Simulation summary

compound & space group & system & theory & calculated band gap [eV] & experiment \\
\hline
MgZnS2 & P-4m2 & +2% biaxial strain in the (001) plane & HSE06 & 3.54 & - \\
triclinic SnCa3Ge2Te6 & P1 & - & HSE06 & 0.98 & - \\
CoPt8 & I4/mmm & at 10 GPa & HSE06 & 0.00 & - \\
MgTe & Fm-3m & +0.5% biaxial strain in the (001) plane & LDA & 0.34 & unstrained MgTe (phase not stated): band gap = 3.6 eV \\